Calculated properties

A suspended (100)-oriented film, 3.13 nm in thickness, of cubic AlRu [Pm-3m, #221] (21-atomic-layer slab, Al termination on both surfaces, 300 K, current ∥ [011]) was studied in PBEsol on rescaled r2SCAN geometries (remark: not checked against measurements), where its ballistic conductance per width equals 46.2 G₀/nm, its ballistic conductance per cross-sectional area equals 1.15 ×10¹⁵ S/m², its ratio to the bulk's ballistic conductance per area equals 0.836 and its ratio to the bulk's conductivity (at the same constant relaxation time) equals 0.824. Within HSE06 + Boltzmann transport with a constant relaxation time, LaB6 [Pm-3m] (r2SCAN structure) (remark: the same calculation in r2SCAN missed its lab check on Hall coefficients for a constant mean free path) is found to have an ordinary weak-field Hall coefficient at 295 K (negative if electron-like) of -4.27 ×10⁻¹⁰ m³/C. Within rev-vdW-DF2, Al/Rh-terminated RhAl(110) with Cl in a subsurface interstitial position (1.3 Cl/nm², most stable site at a depth of 2.15–4.3 Å) (remark: this method missed its lab check on pure metals) is found to have an absorption energy (Cl taken from gaseous HCl minus ½ H2, negative if exothermic) of 6.84 eV and an energy relative to Cl on the surface of 8.06 eV. CHNCC on the Al/Co-terminated (110) surface of CoAl was studied in optB88-vdW//rev-vdW-DF2 (remark: the same calculation in rev-vdW-DF2 missed its lab check), where its formation energy (against CH4(g), NH3(g) and H2(g)) equals 5.10 eV.